With DFT-HSE06, we obtain for the Si self-interstitial in 3C-silicon carbide (3C polytype, charge +2, spin 1, about C3v symmetry, nucleus: Si with 4 C at 1.83 Å and 6 Si at 2.38 to 2.40 Å, part of the defect and with the most spin) (remark: the ground state is unsure; the cell is far too small for this state; the isotropic part lacks core polarization) an eigenvalue of A(²⁹Si) closest to zero of -0.03 MHz, an intermediate-magnitude principal value of the ²⁹Si hyperfine tensor of -3.23 MHz and a ²⁹Si principal hyperfine coupling constant of largest magnitude of -3.23 MHz.